- YAuCu4 (No. 216): revPBE DOS within ~0.4 eV of EF 0.494 states/eV per atom